Calculated properties

[DFT-HSE06] I-42d ZnGeAs2(100) on P-4m2 AlGaAs2(001) [zincblende (100)], fit 3 (remark: not checked against measurements): valence offset (film less substrate) = 0.33 eV, conduction offset (film less substrate) = -0.39 eV
[r²SCAN+rVV10 with HSE06 band edges] monoclinic HfZrO₄(001) [ferroelectric hafnia (100)] on top of CdCN₂(01-12): valence offset (film less substrate) = -1.51 eV, conduction offset (film less substrate) = 0.61 eV
[r²SCAN+rVV10 with HSE06 band edges] CuInSe₂(103) on top of LiNbO₂(0001): valence offset (film less substrate) = -0.40 eV, conduction offset (film less substrate) = -2.02 eV
[r²SCAN+rVV10 with HSE06 band edges] AlGaN₂(100) [wurtzite (11-20)] on top of Ta₃N₅(110): valence offset (film less substrate) = -0.21 eV, conduction offset (film less substrate) = 1.95 eV